First-principles data

YSc2Ni3 [P4/mmm], (110) surface, 4.5 Å film
functional: DFT (r2SCAN)
⟨dNN⟩: 2.480 Å
vertical distance between the film's topmost and bottommost nuclei: 2.604 Å
shortest interatomic distance: 2.426 Å

NbPd4 [I4/m], (100) facet, thickness t = 6.2 Å
functional: DFT (r2SCAN)
⟨dNN⟩: 2.656 Å
vertical distance between the film's topmost and bottommost nuclei: 5.477 Å
shortest interatomic distance: 2.616 Å

Hf2Zr3C2N3 [I4/mmm], (110) surface, 4.6 Å film
functional: DFT (r2SCAN)
⟨dNN⟩: 2.214 Å
vertical distance between the film's topmost and bottommost nuclei: 2.351 Å
shortest interatomic distance: 2.191 Å

perovskite InCrO3, (001) facet, thickness t = 10.3 Å
functional: hybrid DFT (HSE06)
remark: not the ground state
⟨dNN⟩: 1.984 Å
vertical distance between the film's topmost and bottommost nuclei: 9.375 Å
shortest interatomic distance: 1.874 Å

IrNi5 [P-62m], (10-10) facet, thickness t = 15.0 Å
functional: DFT (PBEsol)
⟨dNN⟩: 2.444 Å
vertical distance between the film's topmost and bottommost nuclei: 13.54 Å
shortest interatomic distance: 2.395 Å

CaCu2Al, (11-20) film, ~10 Å thick, outermost Al replaced by Sn
functional: DFT (PBEsol)
⟨dNN⟩: 2.564 Å
distance between the outermost atomic planes: 8.930 Å
substituent–host nearest-neighbor distance in the film: 2.577 Å

Ca8PN4 [F-43m], (001) facet, thickness t = 15.7 Å
functional: DFT (PBEsol)
⟨dNN⟩: 2.403 Å
vertical distance between the film's topmost and bottommost nuclei: 13.46 Å
shortest interatomic distance: 2.335 Å

TiPt2Cu [I4/mmm], (100) facet, thickness t = 7.8 Å
functional: DFT (r2SCAN)
⟨dNN⟩: 2.662 Å
vertical distance between the film's topmost and bottommost nuclei: 6.046 Å
shortest interatomic distance: 2.635 Å

Hf2TiNi [P4/mmm], (110) surface, 11.0 Å film
functional: DFT (r2SCAN)
⟨dNN⟩: 2.679 Å
vertical distance between the film's topmost and bottommost nuclei: 8.867 Å
shortest interatomic distance: 2.557 Å

Rb2KAs [P6_3/mmc], (0001) facet, thickness t = 10.7 Å
functional: hybrid DFT (HSE06)
⟨dNN⟩: 3.539 Å
vertical distance between the film's topmost and bottommost nuclei: 9.173 Å
shortest interatomic distance: 3.413 Å

Au2Cu [I4/mmm], (001) surface, 16.5 Å film
functional: DFT (r2SCAN)
⟨dNN⟩: 2.678 Å
vertical distance between the film's topmost and bottommost nuclei: 15.12 Å
shortest interatomic distance: 2.662 Å

Fr2BiF6 [P-3m1], (10-11) surface, 7.6 Å film
functional: DFT (r2SCAN)
⟨dNN⟩: 2.366 Å
vertical distance between the film's topmost and bottommost nuclei: 6.462 Å
shortest interatomic distance: 2.110 Å

MgCu4P2, (001) film, around 9 Å in thickness, indices relative to the ordered structure's axes, outermost Mg exchanged for Ca
functional: DFT (PBEsol)
⟨dNN⟩: 2.315 Å
distance between the outermost atomic planes: 7.699 Å
substituent–host nearest-neighbor distance in the film: 2.737 Å

AgGa2Al3 [C2/m], (010) facet, thickness t = 8.7 Å
functional: DFT (r2SCAN)
⟨dNN⟩: 2.738 Å
vertical distance between the film's topmost and bottommost nuclei: 6.932 Å
shortest interatomic distance: 2.714 Å

Ti4Co [I4/m], (100) facet, thickness t = 10.5 Å
functional: DFT (r2SCAN)
⟨dNN⟩: 2.500 Å
vertical distance between the film's topmost and bottommost nuclei: 9.635 Å
shortest interatomic distance: 2.410 Å

IrBiS [Pca2_1], (100) facet, thickness t = 12.3 Å
functional: DFT (r2SCAN)
⟨dNN⟩: 2.447 Å
vertical distance between the film's topmost and bottommost nuclei: 11.06 Å
shortest interatomic distance: 2.262 Å

Cu2HgGeS3Te [Cm], (010) surface, 7.9 Å film
functional: hybrid DFT (HSE06)
⟨dNN⟩: 2.299 Å
vertical distance between the film's topmost and bottommost nuclei: 7.749 Å
shortest interatomic distance: 2.156 Å

Nb3VN4 [P3m1], (11-20) facet, thickness t = 7.8 Å
functional: DFT (r2SCAN)
⟨dNN⟩: 1.952 Å
vertical distance between the film's topmost and bottommost nuclei: 7.020 Å
shortest interatomic distance: 1.825 Å

Pt2Ni [I4/mmm], (100) facet, thickness t = 6.8 Å
functional: DFT (r2SCAN)
⟨dNN⟩: 2.524 Å
vertical distance between the film's topmost and bottommost nuclei: 5.312 Å
shortest interatomic distance: 2.495 Å

YRhGa [Pnma], (010) surface, 4.3 Å film
functional: DFT (r2SCAN)
⟨dNN⟩: 2.565 Å
vertical distance between the film's topmost and bottommost nuclei: 2.071 Å
shortest interatomic distance: 2.473 Å

V10Mn [C2/m], (001) facet, thickness t = 4.9 Å
functional: DFT (r2SCAN)
remark: doubtful
⟨dNN⟩: 2.402 Å
vertical distance between the film's topmost and bottommost nuclei: 4.224 Å
shortest interatomic distance: 2.292 Å

UGeTe [I4/mmm], (100) facet, thickness t = 8.1 Å
functional: DFT (PBEsol)
⟨dNN⟩: 2.885 Å
vertical distance between the film's topmost and bottommost nuclei: 6.795 Å
shortest interatomic distance: 2.681 Å

Pd2Al [Pnma], (001) facet, thickness t = 3.9 Å
functional: DFT (r2SCAN)
⟨dNN⟩: 2.459 Å
vertical distance between the film's topmost and bottommost nuclei: 2.820 Å
shortest interatomic distance: 2.376 Å

Ca2Pd6Ge3 [P-62m], (10-10) facet, thickness t = 6.3 Å
functional: DFT (r2SCAN)
⟨dNN⟩: 2.529 Å
vertical distance between the film's topmost and bottommost nuclei: 4.823 Å
shortest interatomic distance: 2.403 Å

orthorhombic NiGe [Pnma], (010) surface, 5.1 Å film
functional: DFT (r2SCAN)
⟨dNN⟩: 2.299 Å
vertical distance between the film's topmost and bottommost nuclei: 3.286 Å
shortest interatomic distance: 2.293 Å

Nb2W2Mo3 [C2/m], (001) facet, thickness t = 7.0 Å
functional: DFT (r2SCAN)
⟨dNN⟩: 2.597 Å
vertical distance between the film's topmost and bottommost nuclei: 5.758 Å
shortest interatomic distance: 2.520 Å

Zr8Au [I4/mmm], (110) facet, thickness t = 13.5 Å
functional: DFT (r2SCAN)
⟨dNN⟩: 3.049 Å
vertical distance between the film's topmost and bottommost nuclei: 11.16 Å
shortest interatomic distance: 2.997 Å

TaRu2Ge [I4/mmm], (100) facet, thickness t = 6.2 Å
functional: DFT (r2SCAN)
⟨dNN⟩: 2.607 Å
vertical distance between the film's topmost and bottommost nuclei: 4.436 Å
shortest interatomic distance: 2.585 Å

VPt4Pd2 [C2/m], (110) facet, thickness t = 7.0 Å
functional: DFT (r2SCAN)
⟨dNN⟩: 2.481 Å
vertical distance between the film's topmost and bottommost nuclei: 6.073 Å
shortest interatomic distance: 2.359 Å

LaHfGe3 [P6_3/mmc], (11-20) facet, thickness t = 9.6 Å
functional: DFT (r2SCAN)
⟨dNN⟩: 2.672 Å
vertical distance between the film's topmost and bottommost nuclei: 9.046 Å
shortest interatomic distance: 2.502 Å

ordered FrBr0.8I0.2 [Immm], (100) facet, thickness t = 5.2 Å
functional: hybrid DFT (HSE06)
⟨dNN⟩: 3.537 Å
vertical distance between the film's topmost and bottommost nuclei: 2.824 Å
shortest interatomic distance: 3.495 Å

NbCo [Pnma], (010) facet, thickness t = 4.0 Å
functional: DFT (r2SCAN)
⟨dNN⟩: 2.341 Å
vertical distance between the film's topmost and bottommost nuclei: 1.836 Å
shortest interatomic distance: 2.341 Å